DFT results

Q: What does r2SCAN give for a neutral indium vacancy in BaInGe in #156 (simulation box of 27 atoms)?
A: The electronic DOS in a window of about ±0.4 eV centered on the Fermi energy is 0.370 states/eV per atom.

Q: What does HISS give for SrRhCoSn2 in #129?
A: The electronic DOS in a window of about ±0.4 eV centered on the Fermi energy is 0.446 states/eV per atom.